{"compound": "InPb", "space_group": "Pm-3m", "method": "PET-OMat-S (machine-learned potential)", "bulk modulus [GPa]": 36}
{"compound": "ScBiAl2O6", "space_group": "R3", "method": "MACE-MPA-0 (machine-learned potential)", "bulk modulus [GPa]": 148}
{"compound": "Hf2VC3", "space_group": "I4/mmm", "method": "PET-OMat-S (machine-learned potential)", "bulk modulus [GPa]": 241}
{"compound": "LaIn3", "space_group": "Pm-3m", "method": "r2SCAN", "bulk modulus [GPa]": 55}
{"compound": "ZrIrSi2", "space_group": "Pmn2_1", "method": "PET-OMat-S (machine-learned potential)", "bulk modulus [GPa]": 171}
{"compound": "ordered Sn0.25Si0.25Ge0.5", "space_group": "Pmm2", "method": "PBEsol", "bulk modulus [GPa]": 64}
{"compound": "Li4YNbN4", "space_group": "P2/m", "method": "PET-OMat-S (machine-learned potential)", "bulk modulus [GPa]": 118}
{"compound": "NbWMo2", "space_group": "Fm-3m", "method": "PET-OMat-S (machine-learned potential)", "bulk modulus [GPa]": 245}
{"compound": "ordered CuCl0.2Br0.8", "space_group": "I4/mmm", "method": "PBEsol+D3", "bulk modulus [GPa]": 75}
{"compound": "ScInAlN3", "space_group": "C2/m", "method": "PET-OMAD-S (machine-learned potential)", "bulk modulus [GPa]": 197}
{"compound": "Mn4FeNi5", "space_group": "P4/mmm", "method": "PET-OMat-S (machine-learned potential)", "bulk modulus [GPa]": 150}
{"compound": "Zr2TaNbN4", "space_group": "Pmm2", "method": "SevenNet-0 (machine-learned potential)", "bulk modulus [GPa]": 303}